Simulation summary

We ran r2SCAN on HgZn3S4 (space group P-43m) and found that its CBM effective mass is 0.17 m₀.